Relaxed structures from a DFT study of Ga on Si's site near the interface of Si3N4 on the polar faces of GaN

They can include metastable forms and reference structures, such as a clean host or a free molecule. Learned potentials proposed many of the starting structures, and made any amorphous part.

A periodic cell (Ga151H42N292Si99, charge +1), relaxed in HSE06:
584
Lattice="11.0371 11.4701 0 -11.9201 11.4701 0 -0.2932 -0.2245 23.9293" pbc="T T T"
H 7.151 10.343 0.109
N -1.724 12.694 0.417
N -1.284 1.246 0.471
N -0.39 18.092 0.528
N -2.276 4.414 0.697
N 0.016 6.573 0.71
N -2.71 15.87 0.7
N 5.689 16.431 0.747
N -0.913 9.622 0.816
N -7.147 11.079 0.751
N -4.913 13.44 0.804
N 6.595 13.433 0.837
N 3.44 14.164 0.84
N 0.351 15.038 0.838
N -5.776 16.447 0.781
N 1.739 20.321 0.83
N -1.361 21.104 0.801
N 0.78 3.563 0.856
N 3.064 5.786 0.891
N -3.162 7.355 0.917
N -6.202 8.07 0.882
N -10.211 11.895 0.853
N 1.285 11.905 0.924
N -8.069 14.17 0.853
N 2.631 17.24 0.868
N -3.597 18.825 0.945
N 5.288 8.082 0.984
N 2.189 8.867 0.985
N -4.04 10.399 0.969
N 4.395 11.149 1.013
N 7.452 10.413 1.077
Ga -3.157 13.957 1.24
Ga -2.222 10.969 1.294
Ga 9.258 10.969 1.338
Ga 8.329 13.971 1.28
Ga 0.434 1.673 1.378
Ga 4.761 6.274 1.448
Ga -1.344 7.847 1.41
Ga 0.863 10.184 1.441
Ga -5.366 11.739 1.435
Ga -0.016 13.149 1.362
Ga -6.215 14.628 1.435
Ga 5.278 14.624 1.429
Ga -0.94 16.342 1.421
Ga 4.319 17.727 1.416
Ga 1.355 18.492 1.363
Ga -1.769 19.308 1.356
Ga 0.414 21.645 1.394
Ga 2.599 4.087 1.482
Ga -0.521 4.837 1.489
Ga -3.634 5.557 1.456
Ga 1.808 7.046 1.452
Ga -4.471 8.619 1.539
Ga -7.549 9.333 1.481
Ga -8.525 12.35 1.463
Ga 2.961 12.38 1.542
Ga 2.172 15.542 1.456
Ga -4.049 17.034 1.468
Ga 7.029 8.621 1.598
Ga 3.945 9.348 1.595
Ga 6.16 11.766 1.575
N 0.369 1.734 3.349
N -2.666 2.506 3.292
N -1.38 7.845 3.347
N -2.261 10.94 3.28
N 9.24 10.937 3.321
N -0.088 13.221 3.341
N -3.121 13.976 3.26
N -0.945 16.305 3.339
N 1.255 18.556 3.347
N -1.803 19.313 3.321
N 2.577 3.996 3.418
N -0.51 4.813 3.388
N -3.604 5.546 3.374
N 4.823 6.31 3.41
N 1.7 7.082 3.412
N -4.476 8.613 3.442
N -7.565 9.362 3.399
N 0.811 10.129 3.413
N -5.383 11.664 3.385
N -8.436 12.409 3.406
N -6.261 14.727 3.379
N 5.225 14.729 3.383
N 2.139 15.472 3.401
N -4.037 17.017 3.385
N 4.378 17.785 3.38
N 0.382 21.588 3.366
N 7.022 8.611 3.503
N 3.93 9.367 3.508
N 6.129 11.681 3.499
N 3.041 12.431 3.473
Ga 0.814 3.495 4.017
Ga -2.272 4.265 4.003
Ga 3.036 5.796 4.007
Ga -0.054 6.595 4.034
Ga -3.14 7.333 4.017
Ga -6.249 8.084 4.047
Ga -0.956 9.656 3.983
Ga -4.021 10.427 3.991
Ga 7.483 10.421 4.048
Ga -10.23 11.91 3.993
Ga 1.236 11.933 4
Ga -1.83 12.709 3.979
Ga 9.663 12.702 4.009
Ga -4.899 13.46 3.954
Ga 6.589 13.482 4.004
Ga -8.013 14.195 4.032
Ga 0.368 14.985 3.994
Ga -2.701 15.735 3.982
Ga -5.806 16.495 4.031
Ga 5.66 16.501 4.023
Ga 2.583 17.276 3.978
Ga -0.488 18.071 4.023
Ga -3.554 18.799 4.034
Ga 1.686 20.326 4.019
Ga -1.379 21.111 3.989
Ga 5.25 8.077 4.091
Ga 2.128 8.869 4.051
Ga -7.126 11.15 4.051
Ga 4.363 11.168 4.098
Ga 3.467 14.219 4.05
N -2.278 4.27 5.944
N -3.158 7.34 5.95
N -0.973 9.651 5.933
N -4.04 10.412 5.941
N -1.842 12.698 5.941
N -4.918 13.452 5.924
N 0.359 14.993 5.948
N -2.71 15.745 5.934
N 2.569 17.279 5.944
N -1.395 21.11 5.949
N -1.39 1.217 5.971
N 0.807 3.498 5.963
N 3.023 5.792 5.959
N -0.082 6.575 5.969
N -6.264 8.095 5.98
N 5.235 8.085 6.018
N 2.123 8.874 5.991
N 7.46 10.407 5.993
N -7.141 11.153 5.991
N 4.346 11.167 6.031
N -10.236 11.917 5.963
N 1.235 11.941 5.966
N 6.563 13.466 5.963
N -8.019 14.203 5.978
N 3.456 14.229 5.991
N -5.802 16.495 5.968
N 5.661 16.505 5.961
N -0.515 18.054 5.969
N -3.575 18.806 5.974
N 1.682 20.341 5.967
Ga 0.376 1.719 6.627
Ga -2.718 2.487 6.6
Ga 2.574 4.01 6.597
Ga -0.509 4.776 6.581
Ga -3.61 5.551 6.559
Ga 4.786 6.29 6.601
Ga 1.703 7.075 6.572
Ga -1.397 7.877 6.576
Ga -4.491 8.627 6.563
Ga 7.01 8.617 6.595
Ga -7.595 9.368 6.606
Ga 3.898 9.371 6.603
Ga -10.676 10.143 6.626
Ga 0.791 10.159 6.592
Ga -2.284 10.92 6.59
Ga 9.217 10.903 6.631
Ga -5.37 11.677 6.591
Ga 6.123 11.678 6.612
Ga -8.479 12.425 6.616
Ga 2.999 12.446 6.61
Ga -0.08 13.215 6.604
Ga -3.167 13.965 6.58
Ga -6.249 14.708 6.59
Ga 5.224 14.719 6.603
Ga 2.122 15.501 6.601
Ga -0.951 16.263 6.596
Ga -4.039 17.02 6.577
Ga 4.328 17.772 6.592
Ga 1.258 18.555 6.597
Ga -1.824 19.344 6.62
N -2.736 2.485 8.546
N 2.564 4.003 8.548
N -0.509 4.771 8.526
N -3.623 5.56 8.49
N -6.717 6.29 8.54
N 4.777 6.281 8.541
N 1.692 7.069 8.503
N -1.406 7.9 8.515
N -4.509 8.631 8.505
N 6.988 8.623 8.535
N -7.612 9.356 8.545
N 3.887 9.36 8.537
N 0.784 10.159 8.549
N -2.301 10.923 8.544
N -3.183 13.975 8.533
N -6.266 14.705 8.54
N 5.207 14.707 8.548
N -4.059 17.037 8.517
N 1.245 18.559 8.541
N 0.373 1.714 8.595
N -10.684 10.139 8.598
N 9.2 10.897 8.591
N -5.395 11.667 8.553
N 6.1 11.662 8.57
N -8.491 12.426 8.569
N 2.994 12.449 8.555
N -0.087 13.221 8.567
N 2.11 15.496 8.558
N -0.955 16.271 8.551
N -1.837 19.371 8.572
Ga -2.299 4.292 9.106
Ga -5.376 5.018 9.142
Ga -0.089 6.592 9.076
Ga -3.177 7.352 9.091
Ga -6.27 8.085 9.124
Ga 5.223 8.076 9.12
Ga 2.11 8.857 9.124
Ga 4.303 11.152 9.149
Ga -2.738 15.772 9.139
Ga -1.407 1.215 9.195
Ga 0.818 3.501 9.217
Ga 2.999 5.79 9.159
Ga -9.367 8.855 9.224
Ga -0.972 9.68 9.212
Ga -4.063 10.4 9.171
Ga 7.426 10.39 9.203
Ga -7.179 11.136 9.171
Ga 1.241 11.938 9.205
Ga -1.857 12.705 9.174
Ga -4.943 13.449 9.183
Ga 6.531 13.445 9.187
Ga -8.034 14.208 9.199
Ga 3.431 14.228 9.206
Ga 0.363 14.996 9.234
Ga -5.81 16.483 9.162
Ga 2.543 17.276 9.196
Ga -0.524 18.075 9.161
Ga -3.609 18.821 9.152
Ga -10.228 11.902 9.276
Ga -1.392 21.138 9.303
N -2.317 4.323 11.027
N -0.121 6.618 10.986
N -3.182 7.368 11.003
N -1.44 1.224 11.133
N -5.372 4.983 11.089
N 2.979 5.795 11.099
N 5.217 8.041 11.052
N -6.266 8.051 11.059
N 2.101 8.829 11.053
N -4.084 10.394 11.143
N -7.223 11.086 11.11
N 4.253 11.107 11.086
N -1.882 12.717 11.117
N -8.037 14.212 11.148
N -2.76 15.811 11.068
N -5.816 16.454 11.117
N 2.522 17.284 11.142
N -0.555 18.115 11.087
N -3.626 18.844 11.075
N 0.808 3.513 11.212
N -9.366 8.826 11.185
N -0.986 9.737 11.221
N 7.396 10.382 11.178
N 1.241 11.939 11.153
N -4.946 13.432 11.154
N 6.518 13.426 11.157
N 3.421 14.237 11.161
N 0.347 15.013 11.233
N -10.224 11.886 11.253
N -1.396 21.198 11.345
Ga -0.548 4.848 11.586
Ga 3.877 9.289 11.621
Ga -2.732 2.547 11.669
Ga -3.639 5.611 11.678
Ga -6.714 6.257 11.67
Ga 4.758 6.258 11.689
Ga 1.623 7.048 11.663
Ga -1.432 7.897 11.655
Ga -4.515 8.584 11.676
Ga 6.942 8.581 11.737
Ga -7.581 9.277 11.739
Ga -5.472 11.631 11.707
Ga 6.003 11.621 11.72
Ga -3.167 14.029 11.704
Ga 5.192 14.69 11.749
Ga -1.002 16.343 11.667
Ga -4.091 17.084 11.739
Ga 0.33 1.698 11.827
Ga 0.86 10.143 11.779
Ga -2.38 10.999 11.813
Ga 3 12.432 11.823
Ga -0.111 13.187 11.809
Ga -6.278 14.683 11.763
Ga 1.184 18.522 11.832
Ga -1.892 19.368 11.787
Ga 2.592 4.043 11.864
Ga 9.097 10.985 11.871
Ga -8.455 12.427 11.854
Ga 2.125 15.529 11.904
Ga -10.576 10.102 12.009
H 0.196 1.482 13.372
H -8.212 12.589 13.433
H 3.212 12.571 13.403
H -0.202 12.953 13.357
N -2.529 2.917 13.518
N -0.711 5.175 13.511
N -5.826 11.511 13.547
N -3.427 5.738 13.597
N -6.489 6.107 13.558
N 4.938 6.135 13.598
N 1.314 7.177 13.566
N -1.545 7.806 13.552
N -4.531 8.262 13.565
N 3.937 8.728 13.597
N 1.459 9.958 13.61
N 5.648 11.49 13.565
N -2.958 14.4 13.559
N -1.187 16.683 13.605
N 2.971 4.231 13.729
N 6.861 8.284 13.651
N -7.461 8.666 13.737
N -3.917 17.208 13.671
N -2.057 19.285 13.697
N 2.456 15.781 13.784
N 0.868 18.612 13.761
H -0.036 4.524 13.937
N 8.554 11.426 13.95
N -2.904 11.462 13.926
N -6.337 14.62 13.877
N 5.111 14.622 13.868
Si -2.342 4.544 14.026
H 4.148 9.662 13.977
N -9.926 9.813 13.966
H -0.507 16.03 14.02
Si -0.273 6.82 14.128
Si -3.124 7.383 14.092
Si 2.207 8.493 14.146
H -7.269 9.6 14.123
H -5.364 14.874 14.08
H 6.076 14.912 14.062
Si -2.808 16.026 14.099
Si -6.019 7.606 14.168
Si 5.32 7.669 14.191
Si -3.66 18.857 14.216
Si -7.373 16.129 14.335
Si 4.054 16.153 14.317
Si -0.757 18.321 14.292
H 0.419 2.624 14.383
H -2.17 10.943 14.45
H 0.012 14.129 14.437
H 9.301 10.937 14.493
Si 1.897 19.794 14.484
Si -4.528 11.189 14.604
Si -6.302 12.831 14.591
Si 5.205 12.85 14.569
Si 6.928 11.161 14.657
Si 8.408 13.149 14.674
Si -3.06 13.167 14.726
Si 0.885 10.652 14.987
N 0.541 3.368 15.076
N 0.101 14.869 15.135
Si 2.176 3.857 15.166
Si -10.586 10.585 15.267
N -4.649 12.844 15.293
N 6.836 12.854 15.281
Si 1.71 15.406 15.267
N -10.39 12.262 15.524
N 1.112 12.254 15.513
N -0.755 10.622 15.582
N -2.279 4.292 15.694
N -1.253 22.108 15.67
N -3.036 7.809 15.808
N -8.534 14.233 15.826
N 2.917 14.244 15.821
N -2.737 15.728 15.76
N -1.376 1.798 15.871
N -0.426 6.712 15.866
N -5.802 7.636 15.88
N 5.263 7.872 15.91
N 2.337 8.576 15.876
N -4.907 10.162 15.89
N -7.269 11.955 15.899
N 4.259 12.052 15.896
N -1.784 13.249 15.94
N 6.542 10.242 16.038
N 4.189 16.385 16.034
N -0.937 18.255 16.038
N -3.692 19.246 15.951
Si -0.879 3.41 16.103
N -7.202 16.357 16.084
N 1.97 5.246 16.201
Si 2.614 12.666 16.231
Si -1.297 14.893 16.167
N 2.339 19.486 16.171
Si -0.096 0.786 16.276
H -2.444 5.076 16.305
N 1.427 9.623 16.328
Si -0.508 12.186 16.289
Si -8.895 12.675 16.278
Si -4.454 8.576 16.39
H -2.909 16.494 16.397
Si 6.773 8.583 16.514
N 1.475 16.706 16.456
Si -1.654 7.539 16.77
Si 3.828 8.333 16.772
H 6.205 13.756 16.833
Si 0.494 5.649 16.926
Si -7.117 7.903 16.881
N -10.229 9.994 16.907
Si -6.235 10.855 16.873
Si 4.15 14.881 16.856
Si -2.258 19.024 16.928
Si 5.211 10.984 16.969
Si -7.4 14.867 16.979
Si 3.411 5.458 17.094
Si -0.118 9.978 17.075
H -5.522 13.585 17.075
Si 2.975 16.836 17.244
Si 0.003 17.235 17.157
Si -0.851 21.642 17.293
N -0.383 4.154 17.534
N -7.246 9.561 17.489
N 5.504 14.112 17.497
Si -8.98 9.148 17.584
N 4.092 9.802 17.561
N -0.858 15.685 17.594
N -6.251 13.879 17.729
N -1.095 8.845 17.79
H -4.556 6.096 17.873
N 3.497 6.984 17.887
N 2.245 12.713 17.897
N -9.358 12.9 17.912
H -5.136 17.428 17.941
N -1.719 20.38 17.919
N -0.149 0.314 17.995
N -1.948 6.447 18.047
N -0.361 11.589 17.953
N -4.37 8.781 18.102
N -5.135 11.603 18.105
N -2.551 17.861 18.145
N 3.634 18.15 18.104
N 3.472 4.101 18.173
N 6.853 8.794 18.225
H 1.445 12.147 18.173
N 3.185 15.396 18.204
N 0.768 6.595 18.326
H -9.928 12.173 18.321
H -2.867 13.519 18.272
N 6.149 11.662 18.38
N 0.149 18.23 18.587
Si -3.398 6.043 18.782
Si -4.14 10.403 18.78
Si 2.458 14.043 18.949
Si -9.22 14.26 18.939
Si -4.002 17.407 18.886
Si -1.329 3.899 19.017
Si 7.227 10.384 19.009
Si 5.576 13.2 18.955
N -2.123 13.616 18.96
Si -1.801 15.327 19.043
N -1.784 2.244 19.149
Si 2.233 7.012 19.073
Ga 2.99 9.93 19.076
Si -6.057 12.737 19.116
Si -0.689 6.496 19.213
N -9.34 8.836 19.324
N -2.517 10.715 19.278
Si -1.113 0.679 19.407
N -2.995 4.516 19.391
Si -1.396 9.395 19.411
Si -1.425 12.111 19.37
N -3.509 15.838 19.415
Si -1.338 17.95 19.406
N 8.924 10.713 19.466
H -2.71 2.265 19.569
Si -1.877 20.764 19.625
Si -4.876 8.163 19.691
Si 6.469 8.116 19.824
N 1.925 8.513 19.772
Si 3.885 17.759 19.816
N -6.942 11.37 19.92
N 3.898 13.41 19.851
Si 1.174 18.737 19.919
N 1.364 3.052 20.023
N -0.42 5.024 20.015
N -8.023 13.718 20.041
N 1.211 14.521 20.045
N -0.887 16.386 20.06
N -3.723 7.002 20.193
N 5.048 16.369 20.194
N 2.639 5.797 20.317
N -1.124 7.81 20.291
N -6.468 7.9 20.259
N -4.789 9.797 20.264
N 4.168 10.56 20.327
N 6.211 14.064 20.305
N -6.432 16.251 20.27
N 2.177 17.36 20.255
N -4.437 18.298 20.31
N -2.028 19.228 20.324
N 6.776 9.653 20.448
N -0.177 10.002 20.422
H 0.505 10.783 20.371
N 1.749 11.857 20.436
N -5.459 13.846 20.393
Si -4.278 4.213 20.464
Si 4.375 6.06 20.495
N 4.88 7.715 20.525
N -9.784 11.784 20.503
Si -4.718 15.387 20.51
N -0.482 21.362 20.518
Si -9.762 10.051 20.55
Si 0.824 16.126 20.61
Si 1.165 4.676 20.681
Si 4.615 14.741 20.735
Si 0.557 8.557 20.828
Si -6.646 9.741 20.771
Si -8.146 12.159 20.774
Si -6.948 14.691 20.816
Si 3.351 11.917 20.863
Si 1.137 1.598 21.068
N -0.873 12.505 21.054
Si 0.798 13.063 21.055
H -0.829 22.165 21.058
N -0.475 0.922 21.158
Si -2.566 7.443 21.446
Si 4.527 9.279 21.451
Si -3.197 18.819 21.508
N 0.266 18.819 21.525
H -0.306 19.66 21.469
N -8.298 9.883 21.634
Si -4.128 10.143 21.852
Si 7.334 10.034 22.009
N -3.48 11.783 22.073
N -4.084 4.402 22.198
N 0.674 7.634 22.238
N -3.084 8.842 22.194
N 7.987 11.72 22.208
N -4.526 15.705 22.226
H -4.293 12.361 22.301
N 0.409 16.286 22.313
N -2.332 17.447 22.345
N 0.773 4.886 22.377
N -1.863 6.073 22.384
N -5.883 10.153 22.36
N -7.833 12.394 22.447
N -7.387 15.046 22.433
N 4.125 14.953 22.351
N -3.627 20.154 22.428
Si -1.636 1.244 22.539
N -1.332 3.05 22.528
H -6.129 6.044 22.548
H 5.432 6.022 22.547
N 3.681 12.247 22.51
Si -2.03 12.733 22.453
N -1.747 14.506 22.534
N 1.685 2.314 22.552
H 1.632 7.69 22.586
N 3.299 9.338 22.626
N 5.682 10.072 22.617
N 1.276 13.727 22.583
Si -0.567 17.674 22.635
H 7.202 12.206 22.655
Si -2.476 4.415 22.867
Si -0.18 6.261 22.881
Si -7.38 10.814 22.932
Si -2.898 15.842 22.868
Si 5.323 16.154 22.934
Si 0 14.814 23.047
Si -6.103 16.107 22.986
Si 0.393 3.371 23.069
Si 3.02 13.738 23.063
Si -8.498 13.832 23.073
Si 4.147 10.705 23.236
H -1.224 9.372 23.725
H 1.493 20.099 23.74
H -1.753 20.851 23.713
H -3.475 7.241 23.834
H -6.468 7.89 23.794
H 4.94 7.992 23.903
H 2.128 8.787 23.912
H -4.534 10.093 23.913
H -3.939 18.812 23.87
